Computed values

tetradymite-type Sb2Te2Se [R-3m], (0001) face by r²SCAN+rVV10 → surface energy 0.2 J m⁻²